Crystal  System  Theory  Remark  Isotropic hyperfine coupling constant a_iso for ¹¹⁵In [MHz]  b(¹¹⁵In) (A∥ = a + 2b) [MHz]
cubic indium(III) oxide  Ru incorporated on the In sublattice, charge +1, spin 1, on the In site with 6 O at a mean 2.18 Å, about Ci symmetry, nucleus: In with 6 O at 2.11 to 2.22 Å, 3.83 Å from the atom with the most spin, mean of 2 alike  r2SCAN on HSE06 geometries  the isotropic part lacks core polarization  17.6  1.30